* amorphous Ga-Zn oxide (Ga:Zn = 1:5), O atom (bonded to 1 Ga and 3 Zn; 3.59 Å from the defect) at an O vacancy (charge +2; the missing O was bonded to 4 Zn; nearest metals Zn at 2.0 Å, Zn at 2.2 Å, Zn at 2.6 Å, Zn at 2.9 Å and Zn at 3.3 Å): r²SCAN (remark: not checked against measurements; a learned potential made the glass; without the cell's charged background, about 0.2 eV higher per unit of positive charge; with the core hole its sign may differ) initial-state contribution to the O 1s binding energy shift from the average over O atoms in the defect-free film -0.02 eV, initial-state oxygen 1s core-electron binding energy minus that of the same atom without the defect -0.53 eV
* amorphous In-Ga-Zn-O (In:Ga:Zn = 3:1:1), O atom (bonded to 2 In and 1 Ga; 3.24 Å from the defect) at an O vacancy (charge 0; the missing O was bonded to 4 In; nearest metals In at 1.8 Å, In at 2.1 Å, In at 2.4 Å, In at 2.6 Å and In at 3.8 Å): r²SCAN (remark: not checked against measurements; a learned potential made the glass; with the core hole its sign may differ) initial-state contribution to the O 1s binding energy shift from the average over O atoms in the defect-free film -0.14 eV, initial-state oxygen 1s core-electron binding energy minus that of the same atom without the defect -0.18 eV
* amorphous In-Ga-Zn-O (In:Ga:Zn = 10:1:1), O atom (bonded to 3 In; 2.90 Å from the defect) at an O vacancy with one H 2.7 Å away (charge -1; as H on metal; the missing O was bonded to 3 In; the metals nearest to the vacant site are Ga at 1.6 Å, In at 2.1 Å, In at 2.1 Å, In at 2.2 Å and In at 3.9 Å): r²SCAN (remark: not checked against measurements; a learned potential made the glass; it may ionize in a larger cell; metals trap two of the electrons, and in HSE06 such forms are almost never as stable as charge +1; without the cell's charged background, about 0.2 eV higher per unit of positive charge; with the core hole its sign may differ) initial-state contribution to the O 1s binding energy shift from the average over O atoms in the defect-free film -0.01 eV, initial-state oxygen 1s core-electron binding energy minus that of the same atom without the defect 0.11 eV
* amorphous In-Ga-Zn-O (In:Ga:Zn = 1:3:6), O atom (bonded to 1 In and 3 Zn; 2.81 Å from the defect) at an O vacancy with one H 3.6 Å away (charge -1; as H on metal; the missing O was bonded to 4 Zn; the metals nearest to the vacant site are Zn at 1.6 Å, In at 1.6 Å, Zn at 1.9 Å, Zn at 3.3 Å and Zn at 3.5 Å): r²SCAN (remark: not checked against measurements; a learned potential made the glass; metals trap two of the electrons, and in HSE06 such forms are almost never as stable as charge +1; without the cell's charged background, about 0.2 eV higher per unit of positive charge; with the core hole its sign may differ) initial-state contribution to the O 1s binding energy shift from the average over O atoms in the defect-free film -0.56 eV, initial-state oxygen 1s core-electron binding energy minus that of the same atom without the defect -0.07 eV
* a-InGaZnO4 (cooling rate 270 K/ps), O atom (bonded to 3 Zn; to 1 In and 3 Zn without the defect; 2.92 Å from the defect) at an O vacancy with one H 3.5 Å away (charge -1; as H on metal; the missing O was bonded to 1 In and 3 Zn; the metals nearest to the vacant site are In at 1.6 Å, In at 1.8 Å, Zn at 2.0 Å, Zn at 3.6 Å and In at 3.9 Å): r²SCAN (remark: not checked against measurements; a learned potential made the glass; metals trap two of the electrons, and in HSE06 such forms are almost never as stable as charge +1; includes a lasting rearrangement of the glass; without the cell's charged background, about 0.2 eV higher per unit of positive charge; with the core hole its sign may differ) initial-state contribution to the O 1s binding energy shift from the average over O atoms in the defect-free film -0.59 eV, initial-state oxygen 1s core-electron binding energy minus that of the same atom without the defect -0.82 eV
* amorphous Ga-Zn-O with Ga:Zn = 5:1, O atom (bonded to 3 Ga; 3.48 Å from the defect) at an O vacancy holding one H (charge +1; as H on metal; the missing O was bonded to 3 Ga; nearest metals Ga at 1.8 Å, Ga at 2.1 Å, Ga at 2.9 Å, Ga at 3.1 Å and Ga at 3.7 Å): r²SCAN (remark: not checked against measurements; a learned potential made the glass; includes a lasting rearrangement of the glass; without the cell's charged background, about 0.2 eV higher per unit of positive charge; with the core hole its sign may differ) initial-state contribution to the O 1s binding energy shift from the average over O atoms in the defect-free film -0.47 eV, initial-state oxygen 1s core-electron binding energy minus that of the same atom without the defect -0.39 eV
* amorphous In-Zn-O with In:Zn = 1:5, O atom (bonded to 2 In and 1 Zn; 3.03 Å from the defect) at an O vacancy (charge 0; the missing O was bonded to 2 In and 2 Zn; nearest metals In at 1.2 Å, Zn at 2.0 Å, In at 2.5 Å, Zn at 2.7 Å and Zn at 3.6 Å): r²SCAN (remark: not checked against measurements; a learned potential made the glass; with the core hole its sign may differ) initial-state contribution to the O 1s binding energy shift from the average over O atoms in the defect-free film -0.49 eV, initial-state oxygen 1s core-electron binding energy minus that of the same atom without the defect -0.02 eV
* amorphous In-Ga-Zn-O (In:Ga:Zn = 1:1:2), O atom (bonded to 1 In and 3 Zn; 3.83 Å from the defect) at interstitial H (charge -1; as a hydroxyl; nearest metals Zn at 2.5 Å, Zn at 2.6 Å, Ga at 2.7 Å, In at 2.9 Å and Zn at 3.0 Å): r²SCAN (remark: not checked against measurements; a learned potential made the glass; metals trap two of the electrons, and in HSE06 such forms are almost never as stable as charge +1; includes a lasting rearrangement of the glass; without the cell's charged background, about 0.2 eV higher per unit of positive charge; with the core hole its sign may differ) initial-state contribution to the O 1s binding energy shift from the average over O atoms in the defect-free film -0.02 eV, initial-state oxygen 1s core-electron binding energy minus that of the same atom without the defect 0.15 eV
* amorphous In-Ga-Zn-O (In:Ga:Zn = 1:4:1), O atom (bonded to 3 Ga; 2.82 Å from the defect) at an O vacancy with one H 2.6 Å away (charge -1; as H on metal; the missing O was bonded to 1 In and 2 Ga; the metals nearest to the vacant site are Ga at 1.4 Å, In at 1.9 Å, Ga at 2.1 Å, Zn at 3.1 Å and Ga at 3.4 Å): r²SCAN (remark: not checked against measurements; a learned potential made the glass; metals trap two of the electrons, and in HSE06 such forms are almost never as stable as charge +1; without the cell's charged background, about 0.2 eV higher per unit of positive charge; with the core hole its sign may differ) initial-state contribution to the O 1s binding energy shift from the average over O atoms in the defect-free film -0.50 eV, initial-state oxygen 1s core-electron binding energy minus that of the same atom without the defect -0.30 eV
* amorphous In-Ga-Zn oxide (In:Ga:Zn = 2:3:1), O atom (bonded to 2 Ga and 2 Zn; 3.15 Å from the defect) at interstitial H (charge -1; as a hydroxyl; nearest metals In at 2.6 Å, Ga at 2.6 Å, In at 2.7 Å, Ga at 2.8 Å and In at 2.8 Å): r²SCAN (remark: not checked against measurements; a learned potential made the glass; metals trap two of the electrons, and in HSE06 such forms are almost never as stable as charge +1; includes a lasting rearrangement of the glass; without the cell's charged background, about 0.2 eV higher per unit of positive charge; with the core hole its sign may differ) initial-state contribution to the O 1s binding energy shift from the average over O atoms in the defect-free film 0.34 eV, initial-state oxygen 1s core-electron binding energy minus that of the same atom without the defect -0.32 eV
* amorphous Ga-Zn-O with Ga:Zn = 1:1, O atom (neighbours Ga at 1.88 Å (which has 4 O), Zn at 2.01 Å (4 O), Zn at 2.04 Å (4 O), Zn at 2.07 Å (4 O); 3.14 Å from the defect) at an O vacancy (charge +2; the missing O was bonded to 2 Ga and 1 Zn; nearest metals Ga at 3.0 Å, Zn at 3.0 Å, Ga at 3.0 Å, Ga at 3.0 Å and Ga at 3.7 Å): r²SCAN (remark: not checked against measurements; a learned potential made the glass; includes a lasting rearrangement of the glass; without the cell's charged background, about 0.2 eV higher per unit of positive charge; with the core hole its sign may differ) initial-state contribution to the O 1s binding energy shift from the average over O atoms in the defect-free film 0.66 eV, initial-state oxygen 1s core-electron binding energy minus that of the same atom without the defect 1.17 eV
* amorphous In-Ga-Zn-O (In:Ga:Zn = 1:2:1), O atom (bonded to 2 Ga and 1 Zn; 2.95 Å from the defect) at interstitial H (charge +1; as a hydroxyl; nearest metals Ga at 2.5 Å, In at 2.7 Å, In at 3.0 Å, Zn at 3.0 Å and Ga at 3.1 Å): r²SCAN (remark: not checked against measurements; a learned potential made the glass; without the cell's charged background, about 0.2 eV higher per unit of positive charge; with the core hole its sign may differ) initial-state contribution to the O 1s binding energy shift from the average over O atoms in the defect-free film 0.26 eV, initial-state oxygen 1s core-electron binding energy minus that of the same atom without the defect 0.14 eV
* amorphous In-Zn-O with In:Zn = 1:1, O atom (bonded to 2 In and 1 Zn; to 2 In and 2 Zn without the defect; 1.78 Å from the defect) at an O vacancy (charge +2; the missing O was bonded to 1 In and 2 Zn; nearest metals Zn at 2.0 Å, In at 2.1 Å, Zn at 2.4 Å, Zn at 3.4 Å and Zn at 3.4 Å): r²SCAN (remark: not checked against measurements; a learned potential made the glass; includes a lasting rearrangement of the glass; without the cell's charged background, about 0.2 eV higher per unit of positive charge; with the core hole its sign may differ) initial-state contribution to the O 1s binding energy shift from the average over O atoms in the defect-free film 0.45 eV, initial-state oxygen 1s core-electron binding energy minus that of the same atom without the defect 0.25 eV
* amorphous In-Ga-Zn-O (In:Ga:Zn = 3:2:1), O vacancy holding two H (charge 0): r²SCAN (remark: not checked against measurements; a learned potential made the glass; with the core hole its sign may differ; some sites include a lasting rearrangement of the glass) initial-state O 1s binding energy shift (averaged over O atoms within 4 Å of the defect, relative to the same atoms in the defect-free structure, mean of 8 sites) 0.04 eV, initial-state chemical shift of the O 1s binding energy (average for neighbouring O atoms up to 4 Å from the defect, relative to their own defect-free values, lower end of the range over 8 sites) -0.13 eV, initial-state O 1s core-level shift (CLS) in binding energy, averaged over O within a 4 Å radius of the defect versus the same atoms in the pristine host, highest among 8 defect sites 0.36 eV, 1σ scatter in the initial-state O 1s XPS binding-energy shift among 8 sites, each averaged over the O within 4 Å of the defect, relative to the same atoms without it 0.15 eV
* amorphous Ga-Zn-O with Ga:Zn = 1:2, O atom (neighbours Ga at 1.93 Å (which has 4 O), Zn at 1.95 Å (4 O), Zn at 2.00 Å (4 O), Zn at 2.11 Å (5 O); 1.43 Å from the defect) at an O vacancy (charge +2; the missing O was bonded to 1 Ga and 3 Zn; nearest metals Ga at 1.8 Å, Zn at 2.2 Å, Zn at 2.3 Å, Zn at 2.3 Å and Zn at 3.1 Å): r²SCAN (remark: not checked against measurements; a learned potential made the glass; without the cell's charged background, about 0.2 eV higher per unit of positive charge; with the core hole its sign may differ) initial-state contribution to the O 1s binding energy shift from the average over O atoms in the defect-free film 0.79 eV, initial-state oxygen 1s core-electron binding energy minus that of the same atom without the defect 1.26 eV
* amorphous In-Ga-O with In:Ga = 1:5, O atom (bonded to 1 In and 2 Ga; 2.08 Å from the defect) at an O vacancy (charge +2; the missing O was bonded to 3 Ga; nearest metals Ga at 1.9 Å, Ga at 1.9 Å, Ga at 2.0 Å, Ga at 3.5 Å and Ga at 3.6 Å): r²SCAN (remark: not checked against measurements; a learned potential made the glass; without the cell's charged background, about 0.2 eV higher per unit of positive charge; with the core hole its sign may differ) initial-state contribution to the O 1s binding energy shift from the average over O atoms in the defect-free film -0.34 eV, initial-state oxygen 1s core-electron binding energy minus that of the same atom without the defect -0.22 eV